First-principles data

PtTe2 (P-3m1), -1% uniaxial strain along [11-20] by DFT (PBEsol) (remark: doubtful: it relaxed to a cell whose proportions differ from the given one's by over 8%; without LO-TO splitting) -> highest optical phonon frequency at Γ 172 cm^-1
InAu2Bi (Pmmn) by SevenNet-0 (machine-learned potential) (remark: doubtful: it relaxed to a cell whose proportions differ from the given one's by over 8%; without LO-TO splitting) -> highest optical phonon frequency at Γ 137 cm^-1
Pd (R-3m) by PET-OMAD-S (machine-learned potential) (remark: without LO-TO splitting) -> highest optical phonon frequency at Γ 197 cm^-1
HfInSeS (R3m) by MACE-MPA-0 (machine-learned potential) (remark: without LO-TO splitting) -> highest optical phonon frequency at Γ 275 cm^-1
FrScSe2 (R-3m) by DFT (r2SCAN) (remark: without LO-TO splitting) -> highest optical phonon frequency at Γ 265 cm^-1
InSbS (P21/m) by DFT (r2SCAN) (remark: without LO-TO splitting) -> highest optical phonon frequency at Γ 279 cm^-1
MnRuAl (P4/nmm), on the lattice of MnFeAl by PET-OMat-S (machine-learned potential) (remark: without LO-TO splitting) -> highest optical phonon frequency at Γ 429 cm^-1
In2AlN3 (P-3m1), +1.6% biaxial strain in the (0001) plane by DFT (r2SCAN) (remark: without LO-TO splitting) -> highest optical phonon frequency at Γ 611 cm^-1
In4AlSb5 (I-4m2), +1.5% shear strain between [110] and [001] by DFT (PBEsol) (remark: without LO-TO splitting) -> highest optical phonon frequency at Γ 299 cm^-1
Pd8Ga (I4/mmm) by DFT (PBEsol) (remark: without LO-TO splitting) -> highest optical phonon frequency at Γ 217 cm^-1
Zn2SnSiN4 (Pm) by PET-OMAD-S (machine-learned potential) (remark: without LO-TO splitting) -> highest optical phonon frequency at Γ 902 cm^-1
ThSe2Cl2 (C2/m), -3% biaxial strain in the (001) plane by HSE06+D3(BJ) (remark: without LO-TO splitting) -> highest optical phonon frequency at Γ 305 cm^-1